DFT results

[DFT-r2SCAN] I₆PbSrTl₂ (space group C2/m, no. 12): ΔEf = -1.27 eV/atom